We ran PBE on LiMg6InO8 in P4/mmm (+1.5% biaxial strain in the (110) plane, other dimensions held) and found that its electron effective mass m* is 0.36 m0.